Calculated properties

At the r²SCAN level, orthorhombic BiNbPb4Sc2O12 in Pmm2 (remark: doubtful: the cell and its end members may not have kept one structure) shows a mixing enthalpy with respect to Amm2 ScPb2NbO6 and Amm2 ScPb2BiO6 of 4.685 meV/atom.